Computed values

optB86b-vdW run on Pt2Te3 (P-3m1, #164) finished: E_f = -0.16 eV atom⁻¹
PBE run on ScTi2Ga4 (I4/mmm) finished: E_f = -0.52 eV atom⁻¹
PBE run on NiVB (Pnma, #62) finished: E_f = -0.55 eV atom⁻¹
r2SCAN+rVV10 run on Gd2CBr (P63/mmc, #194) finished: E_f = -1.15 eV atom⁻¹
r2SCAN+rVV10 run on LiCsCl2 (P-4m2, #115) finished: E_f = -2.21 eV atom⁻¹
r2SCAN run on Pt4Y3Si4 (P-4m2, #115) finished: E_f = -1.20 eV atom⁻¹
r2SCAN run on AlCoCsO4 (Pna21, #33) finished: E_f = -2.00 eV atom⁻¹
r2SCAN+rVV10 run on Mn5N2H6Se5 (Imm2, #44) finished: E_f = -0.66 eV atom⁻¹
PBE run on L12 Sn3La finished: E_f = -0.57 eV atom⁻¹ [measured: formation enthalpy = -60.6 kcal/mol (AuCu3 type)]
HSE06 run on GeO2 (Cmcm, #63) finished: E_f = -1.55 eV atom⁻¹ [measured: GeO2 (phase not stated): formation enthalpy = -536.8 kJ/mol (298 K)]
r2SCAN run on TiNa3OF5 (P21, #4) finished: E_f = -3.24 eV atom⁻¹
r2SCAN+rVV10 run on Bi2YLiCs2 (P42/nmc, #137) finished: E_f = -0.80 eV atom⁻¹
r2SCAN run on ThSbN (P4/nmm, #129) finished: E_f = -1.48 eV atom⁻¹
r2SCAN+rVV10 run on Be2CuNaO4 (C2/m, #12) finished: E_f = -1.94 eV atom⁻¹
r2SCAN run on Sn4OsAs4 (P1, #1) finished: E_f = -0.08 eV atom⁻¹
r2SCAN+D4 run on GaBi3PoTe4 (P3m1, #156) finished: E_f = -0.23 eV atom⁻¹
r2SCAN+rVV10 run on CuPb2O2Br (C2/m, #12) finished: E_f = -1.03 eV atom⁻¹
PBEsol run on Mn2LiKO5 (P1, #1) finished: E_f = -1.86 eV atom⁻¹
r2SCAN run on ULa6O12 (R-3, #148) finished: E_f = -3.73 eV atom⁻¹
r2SCAN run on Yb2ZrS4 (I4/mmm) finished: E_f = -2.14 eV atom⁻¹
r2SCAN run on Pt2NaB2 (Fddd, #70) finished: E_f = -0.34 eV atom⁻¹
r2SCAN+D4 run on TaHgBr7 (P1, #1) finished: E_f = -0.86 eV atom⁻¹
HSE06 run on Co2RbF6 (F-43m, #216) finished: E_f = -2.47 eV atom⁻¹
r2SCAN run on Al4Hf2C5 (R-3m, #166) finished: E_f = -0.53 eV atom⁻¹
HSE06 run on LiHCO3 (Cc) finished: E_f = -1.57 eV atom⁻¹
r2SCAN run on Mn2MgBa3O6 (C2, #5) finished: E_f = -2.55 eV atom⁻¹
r2SCAN run on SiPN3 (C2/m, #12) finished: E_f = -0.72 eV atom⁻¹
r2SCAN+rVV10 run on RaCsI3 (P63/mmc, #194) finished: E_f = -1.90 eV atom⁻¹
r2SCAN run on RhV6Si (Pm-3, #200) finished: E_f = -0.41 eV atom⁻¹
PBE run on Ni3S8 (R-3) finished: E_f = -0.18 eV atom⁻¹
PBE run on ReP (P213) finished: E_f = -0.29 eV atom⁻¹
HSE06+D3 run on HfGeBr6 (R3, #146) finished: E_f = -1.19 eV atom⁻¹